{"formula": "gas-phase formation of WH3Br2 and HBr from WH2Br3 and H2 by protonolysis", "xc": "ωB97X-D3(BJ)", "first reactant's reacting W–Br bond length [angstrom]": 2.41, "Mayer's bond order for the reacting tungsten-bromine bond in the first-listed reactant": 1.13, "W partial charge in the first reactant (Hirshfeld scheme) [e]": 0.35, "H–H distance of the second reactant's reacting bond [angstrom]": 0.76, "Mayer bond order for the H-H bond of the second reactant that undergoes reaction": 1.00}
{"formula": "the transition state of the gas-phase ligand exchange WBr5 + SiH(CH3)3 → WHBr4 + SiBr(CH3)3", "case": "doublet path", "xc": "ωB97X-D3(BJ)", "breaking W–Br bond length [angstrom]": 2.61, "Mayer bond order of the scissile tungsten–bromine bond": 0.62, "breaking Si–H bond length [angstrom]": 1.80, "Mayer bond order of the scissile silicon–hydrogen bond": 0.26, "forming W–H bond length [angstrom]": 1.73, "Mayer bond order (MBO) of the W–H bond being formed": 0.60}